With DFT (PBEsol), we obtain for Ni₃RuSi₈ in Pm3̄m, #221 a density of states within about 0.4 eV of the Fermi level of 0.215 states/eV per atom. Calculations on Ge incorporated on the Si sublattice (GeSi) in CaF2-type nickel disilicide (1 in 16) with DFT (PBEsol) yield a density of states within about 0.4 eV of the Fermi level of 0.295 states/eV per atom. Calculations on Mn₂RuPtP₂ in Pmn2₁, #31 with WC yield a density of states within about 0.4 eV of the Fermi level of 0.447 states/eV per atom, a spin polarisation near the Fermi level of -21.49 % and a largest spin moment on one atom of 3.050 μB. With DFT (PBEsol), we obtain for fcc palladium (remark: doubtful) a density of states within about 0.4 eV of the Fermi level of 1.618 states/eV per atom.